## α-Al2O3 (R-3c), Ge on Al's site next to Mg on Al's site, charge +1, spin 1/2, about C1 symmetry, nucleus: Ge with 6 O at 1.86 to 1.95 Å, part of the defect, 4.0 Å from the atom with the most spin
PBEsol on HSE06 geometries results
remark: HSE06, which gave the structure, may spread the hole too far; the isotropic part lacks core polarization
⁷³Ge isotropic HF parameter a: 0.06 MHz
⁷³Ge dipolar hyperfine constant T (A∥ = a_iso + 2T): -0.02 MHz

## a-SiO2 with 4.1 surface OH sites per nm², etch step (*O)SiF3 + HF(g) + MeOH(g) → *OH + CH3OH(g) + SiF4(g) (HF breaking the last Si-O back bond, with MeOH as the proton's relay; once the site has reacted with 2 HF), Si site with initial Si-F bond lengths of 1.56, 1.57 and 1.57 Å and Si-O of 1.60 Å, cleavage of the 1.60 Å bond, 1.45 nm² surface cell
RPBE//r²SCAN+rVV10 results
remark: not checked against measurements; one patch of a glass that a learned potential made; one site of one small amorphous model; the surface is metastable, as it has a lower form
energy change on co-adsorbing the two unreacted molecules (negative means bound): -0.40 eV
reaction energy from separated reactants to separated products: -0.26 eV
ΔE_r for the most favorable site identified (isolated reactants → isolated products): -0.49 eV
E(adsorbed products) − E(separated reactants): -0.02 eV